First-principles data

SrZnAsP (Imm2) by r2SCAN+rVV10 -> E_form -0.85 eV atom⁻¹